First-principles data

[r²SCAN+rVV10] amorphous Ge18S58Se24 (remark: a learned potential made the glass): constant-volume specific heat (harmonic approximation, 100 K) = 0.274 kJ/(kg K), constant-volume specific heat (harmonic approximation, 150 K) = 0.348 kJ/(kg K), constant-volume specific heat (harmonic approximation, 200 K) = 0.395 kJ/(kg K), constant-volume specific heat (harmonic approximation, 250 K) = 0.423 kJ/(kg K), constant-volume specific heat (harmonic approximation, 300 K) = 0.442 kJ/(kg K), constant-volume specific heat (harmonic approximation, 400 K) = 0.462 kJ/(kg K)
[r²SCAN+rVV10] amorphous In35Zn26W20Sn19 oxide (remark: a learned potential made the glass): constant-volume specific heat (harmonic approximation, 500 K) = 0.426 kJ/(kg K), constant-volume specific heat (harmonic approximation, 600 K) = 0.440 kJ/(kg K)